DFT results

Compound  Space group  Case  Functional  Remark  Result
rutile SnO2  P42/mnm  Pt on Sn's site, charge 0, atom: Sn with 6 O at 2.05 to 2.07 Å, 3.2 Å from the defect  PBEsol ΔSCF on r²SCAN geometries  such values missed their lab check, which had only other elements  Sn 3d core-level shift relative to the perfect crystal -0.10 eV
gas-phase dissociation NC4H8⁺ (rearranged) → C4H7N (SMILES C1=NCCC1) + H⁺  -  parent molecule: the neutral radical of the pyrrolidino ligand  ωB97M-V//ωB97X-D3(BJ)  not checked against measurements  dissociation energy at 0 K 9.53 eV
the reaction Al(CH3CH(CH2)CH3)(Me-amd)* → Al(CH3CH(CH2)CH3)* + Me-amd* on Al-terminated RuAl(100)  -  Me-amd: N,N'-dimethylacetamidinate  rev-vdW-DF2  this method missed its lab check  activation energy from the adsorbed reactant 0.70 eV
HfO₂ (polar orthorhombic, Pca2_1) with La on 6.25% of cation sites and O-site vacancies of which 1.56% of O sites are compensating and 3.12% uncompensated  -  no applied stress, random alloy modelled by one Hf₃₀La₂O₆₁ SQS, single-domain, axis convention: 1 the longest axis, 3 parallel to P on the fluorite-referenced branch  r²SCAN  not checked against measurements  piezo coefficient d33 -2.5 pm/V; piezo coefficient d31 -3.6 pm/V; piezo coefficient d32 -1.9 pm/V; piezo coefficient d15 -3.5 pm/V; piezo coefficient d24 6.4 pm/V; thin-film piezoelectric coefficient d33,f along c, substrate-clamped -4.11 pm/V
a-In–Ga–Zn–O with cation ratio In:Ga:Zn = 4:1:1  -  O atom (bonded to 2 In and 2 Zn; to 2 In and 1 Zn without the defect; 3.65 Å from the defect) at an O vacancy holding one H (charge -1; as H on metal; the missing O was bonded to 4 In; nearest metals Ga at 1.7 Å, In at 1.7 Å, In at 1.8 Å, In at 3.2 Å and Zn at 3.6 Å)  LAK on r²SCAN geometries  such values missed their lab check; a learned potential made the glass; it may ionize in a larger cell; metals trap two of the electrons, and in HSE06 such forms are almost never as stable as charge +1  ¹⁷O QCC (C_Q) 3.98 MHz
H at an interstitial site in amorphous In-Ga-Zn oxide (In:Ga:Zn = 1:3:6 at. ratio)  -  mean across samples  DD-PBE0 + transition-state theory with r²SCAN prefactors  a learned potential made the glass; the activation energy is too high, to judge by measurements  defect diffusivity at 100 °C in charge state +1, as log10(D in cm²/s) -17.0; defect diffusivity at 200 °C in charge state +1, as log10(D in cm²/s) -13.7; defect diffusivity at 300 °C in charge state +1, as log10(D in cm²/s) -11.6; defect diffusivity at 400 °C in charge state +1, as log10(D in cm²/s) -10.1
amorphous SiO2 with 2.1 OSiMe3 and 2.1 OH per nm²  -  etch step (*O)3Si(OSi(CH3)3) + HCl(g) → (*O)2SiCl(OSi(CH3)3) + *OH (HCl breaking the Si-O back bond), at the Si that starts bonded to O at 1.59, O at 1.61, O at 1.65 and O at 1.65 Å, whose 1.65 Å bond breaks, 1.45 nm² cell  r²SCAN+rVV10  not checked against measurements; one patch of a glass that a learned potential made; one site of one small amorphous model  adsorption energy ΔE_ads of the unreacted species (more negative = more strongly bound) -0.37 eV; ΔE_rxn from isolated reactants to product -0.98 eV
MgO (magnesium oxide)  -  B-for-O substitution, defect charge +3, off-center B resembling an interstitial next to a vacancy, scattering by free carriers excluded, 1e20 defects per cm³  PBEsol (partly with r²SCAN force constants) + T-matrix and Boltzmann transport  the same calculation in r2SCAN missed its lab check on dopants that give free carriers  average phonon-defect scattering rate at 2 THz due to the mass difference only 0.0040 ns⁻¹; average phonon-defect scattering rate at 3 THz due to the mass difference only 0.019 ns⁻¹; average phonon-defect scattering rate at 4 THz due to the mass difference only 0.056 ns⁻¹; average phonon-defect scattering rate at 6 THz due to the mass difference only 0.22 ns⁻¹; average phonon-defect scattering rate at 8 THz due to the mass difference only 0.32 ns⁻¹; average phonon-defect scattering rate at 12 THz due to the mass difference only 12 ns⁻¹
rhombohedral BaTiO3  R3m  interstitial Ar  r²SCAN with HSE06 band edges  the carriers may be the host's own; a lower state may be missing; the guest may have taken a host atom's site  no-phonon line energy for electron trapping by the defect in charge state +3 3.15 eV; lattice relaxation energy for electron capture by the +3 charge state 0.94 eV; avg. phonon energy (e⁻ capture at q = +3) 90 meV; lower bound on the Huang–Rhys factor S for electron capture in charge state +3 10.5; configuration-coordinate crossing-point barrier for electron capture by the +3 charge state 1.30 eV; 300 K emission peak width (FWHM) for capture of a CBM electron by the +3 charge state 0.70 eV
wurtzite ZnO  P63mc  F on O's site next to a vacancy of Zn, charge 0, spin 1/2, about C1 symmetry, nucleus: Zn with 4 O at 1.94 to 2.00 Å, 2.0 Å from the atom with the most spin, the higher in isotropic coupling's size of 2 such  PBEsol on HSE06 geometries  the isotropic part lacks core polarization  a_iso(⁶⁷Zn) -13.7 MHz; axial hyperfine parameter b(⁶⁷Zn) (where A∥ = a + 2b) -2.11 MHz
pre-reaction complex of the gas-phase protolysis NbF₅ + N₂H₄ → Nb(NH₂NH)F₄ + HF  -  S = 0  ωB97M-V//ωB97X-D3(BJ)  not checked against measurements  enthalpy minus the summed enthalpies of the isolated reactants, all at 298 K -124.2 kJ mol⁻¹
P21/c monoclinic phase of ZrO₂ with Ti dopants occupying 6.25% of cation sites  -  in-plane cell vectors of the polar phase's (001) plane scaled by -3% biaxial strain, own orientation of lowest energy, one special quasi-random Zr₃₀Ti₂O₆₄ cell  r²SCAN+rVV10  not checked against measurements  smallest of the three pseudocubic lattice parameters 4.889 Å; intermediate-length cell edge in the pseudocubic setting 5.106 Å; maximum pseudocubic lattice parameter 5.387 Å
P21/c monoclinic Hf₀.₅Zr₀.₅O₂ with 12.5% Al and 6.25% Si cation-site substitution and 3.12% compensating O-site vacancies  -  fully relaxed Hf₁₃Zr₁₃Al₄Si₂O₆₂ supercell, one special quasi-random structure  LDA  -  direction-averaged clamped-strain static permittivity 17.3; smallest principal static relative permittivity, strain-clamped 15.6; intermediate principal low-frequency dielectric constant at constant strain, ionic plus electronic 17.8; largest principal static relative permittivity ε^S 18.5
clean Ga-adatom GaN(0001)-(2×2) surface  -  reaction NH3(g) → NH2* + H* (dissociative adsorption; NH2 goes to the Ga rest atom and H to the Ga adatom) at an adatom and the nearest rest atom (bare Ga and bare Ga), periodic surface cell, 1.05 nm²  r²SCAN+rVV10  -  new N-Ga bond length in the product 1.87 Å; new H-Ga bond length in the product 1.83 Å
clean Mo(110) single-crystal surface  -  ordered monolayer of the thiol C18H38S (R-SH → RS* + ½ H2, R = octadecyl), 4.77 × 10¹⁴ molecules/cm², 1 per cell  optB88-vdW on rev-vdW-DF2 geometries  this kind of calculation missed its lab check; such changes were mostly too negative; noisy by about 0.05 eV  change in work function after coating (Δφ) -1.90 eV
B-Ta2O5  C2/c  Al on Ta's site  HSE  a charge may not be stable  300 K emission peak width (FWHM) for capture of a CBM electron by the -1 charge state 0.84 eV